DFT results

Task: estimate the DFT-r2SCAN result for SrNiGe2 (Cmcm) ((010)-plane biaxial strain: +1.2%).
Answer: maximum first-shell bond length around germanium 2.588 angstrom and strain perpendicular to the (010) plane -1.043 %

Task: estimate the rVV10 result for Fe6CdSi (R-3m) (NSP calculation).
Answer: calculated VBM–CBM gap 0.00 eV

Q: What does MACE-MPA-0 (machine-learned potential) give for Sc8Si (I4/mmm) (same cell size and shape as Hf8Si)?
A: The C44 is 53.91 GPa, the polycrystalline Poisson's ratio ν (Hill average) is 0.300, the isotropic aggregate V_P is 5.958 km/s, the aggregate shear-wave velocity V_S is 3.187 km/s and the θ_D^el is 384.8 K.

Task: estimate the DFT (LDA) result for Bi2Sb2STe5 (P2/m) (remark: doubtful: the gap is so narrow that the bands may be crossed or inverted).
Answer: calculated VBM–CBM gap 0.06 eV

Q: What does PET-OMAD-S (machine-learned potential) give for Ta8Ru (I4/mmm)?
A: The lowest optical-branch frequency at the BZ center (negative for an imaginary mode) is 77.30 cm⁻¹.

Q: What does MACE-MPA-0 (machine-learned potential) give for Cd4MgS3Te2 (Cm)?
A: The lowest optical-branch frequency at the BZ center (negative for an imaginary mode) is 38.55 cm⁻¹.

Task: estimate the DFT (LDA) result for Rb2Li2ZrSe4 (C222) (remark: doubtful: it includes the strain energy of another functional's geometry).
Answer: formation energy per atom -1.30 eV/atom

Task: estimate the DFT-PBEsol result for Be2Sn2P3Bi (C2).
Answer: lowest optical-branch frequency at the BZ center (negative for an imaginary mode) 70.28 cm⁻¹